First-principles data

* hydroxylated monoclinic HfO2(-111), with 2.3 terminal OH and 2.3 bridging OH per nm², C atom (in C4H12N2Sb; bonded to 3 H and N; 1.2 Å above the adsorbate-free surface's top heavy atom) of the adsorbed product of the step O-H* + Sb(NMe2)3 → O-Sb(NMe2)2* + HNMe2, coverage 0.76 per nm²: PBEsol ΔSCF on r2SCAN+rVV10 geometries (remark: its lab check passed, but had no case like this; the product may have lower forms; less sure, as electrons probably drifted into a level that the hole pulls down) binding energy E_b of the carbon 1s level with respect to the vacuum level of the surface without adsorbates (calibrated to one measured line) 290.32 eV
* adsorbate-free Pt (111) facet, C atom (in CH2O; bonded to 2 H and O, and to Pt of the surface) of the adsorbed product of the step OMe* → H2C=O* + H* (earlier: OMe is adsorbed alone), coverage 0.94 per nm²: r2SCAN+rVV10 (remark: the program warned about the relaxation's electronic state; the product may have lower forms) d(C–H) 1.09 Å, d(C–O) 1.38 Å, distance from adsorbate C to the bonded surface Pt atom 2.06 Å, vertical distance above the highest heavy atom of the adsorbate-free surface 1.9 Å